Calculated properties

Formula & Symmetry & System & Method & Remark & Result \\
\hline
InScAl$_{2}$N$_{4}$ & P-42m, tetragonal & - & SevenNet-0 (machine-learned potential) & - & Hill-averaged shear modulus G$_{H}$ 70.35 GPa; VRH Young's modulus 185.1 GPa; elastic stiffness c11 217.4 GPa; elastic stiffness c12 135.2 GPa; elastic stiffness c13 140.7 GPa; elastic stiffness c33 241.1 GPa \\
inverse perovskite Ti$_{3}$AlN & - & +3% strain applied along the [110] axis & MACE-MPA-0+D3(BJ) (machine-learned potential) & - & lowest Γ-point phonon frequency excluding acoustic modes (imaginary reported as negative) 175.4 1/cm \\
ThGa$_{2}$ & I4$_{1}$/amd, tetragonal & +1.6% isotropic strain within the (001) plane & PBEsol & without LO-TO splitting & highest Γ-point phonon frequency 267 1/cm \\
CoPtAl$_{2}$ & Fm-3m, cubic & in the CoNiAl$_{2}$ lattice & r2SCAN & - & bulk modulus 299 GPa \\
In$_{2}$GaAlSe$_{6}$ & P-6m2, hexagonal & - & r²SCAN+D4 & doubtful: it includes the strain energy of another functional's geometry & E$_{f}$ -0.6 eV per atom \\
TiWO$_{5}$ & Pmn2$_{1}$, orthorhombic & +1% isotropic strain within the (001) plane & PBE & - & strain-induced change in total energy 1.743 meV/atom; average of the two in-plane principal stresses (tension taken as positive) 2.001 GPa \\
CdFeO$_{2}$ & P4/mmm, tetragonal & - & PBEsol & - & E$_{f}$ -0.8 eV per atom \\
K2WAgF6 & Fm-3m & - & PBEsol & - & E$_{f}$ -1.9 eV per atom \\